DFT results

amorphous In-Ga oxide (In:Ga = 2:1), In atom (bonded to 5 O; 3.15 Å from the defect) at an O vacancy (charge +2; the missing O was bonded to 2 In and 1 Ga; nearest metals In at 2.2 Å, In at 2.2 Å, Ga at 2.9 Å, In at 3.1 Å and Ga at 3.2 Å) by DFT-r2SCAN (remark: such values missed their lab check, which had only other elements; a learned potential made the glass) => ¹¹⁵In quadrupolar coupling constant C_Q 132 MHz, quadrupolar asymmetry 0.66
a-InZnO (In:Zn = 5:1), In atom (bonded to 5 O; to 6 O without the defect; 2.45 Å from the defect) at an O vacancy (charge +2; the missing O was bonded to 2 In and 1 Zn; nearest metals Zn at 2.3 Å, In at 2.3 Å, In at 2.5 Å, Zn at 3.0 Å and Zn at 3.1 Å) by DFT-r2SCAN (remark: such values missed their lab check, which had only other elements; a learned potential made the glass; the sign means little, as η is near 1) => ¹¹⁵In quadrupolar coupling constant C_Q -256 MHz, quadrupolar asymmetry 0.92